Simulation summary

At the DFT-HSE06 level, the V_{N}–Sc_{Al} pair in wurtzite AlN (charge -2, spin 1/2, about C1 symmetry, nucleus: Al with 3 N at 1.95 to 1.97 Å, 2.81 Å from the atom with the most spin) (remark: the isotropic part lacks core polarization) shows a smallest-magnitude principal value of the ²⁷Al hyperfine tensor of 147 MHz, an intermediate-magnitude principal value of the ²⁷Al hyperfine tensor of 156 MHz and an aluminum-27 A-tensor principal value with the largest magnitude of 189 MHz.